Simulation summary

We ran r2SCAN molecular dynamics on the recoil ejection of B from the surface of free monolayer of h-BN (kick along the outward normal to the B atom, which has 3 B-N bonds to the surface and is outermost, 4.06 nm² cell at 0 K) (remark: not checked against measurements) and found that its outward E_kin of B after escape (estimate for 20.28 eV recoil) is 1.37 eV, its outward E_kin of B after escape (estimate for 21.44 eV recoil) is 2.91 eV and its outward E_kin of B after escape (estimate for 23.96 eV recoil) is 5.89 eV.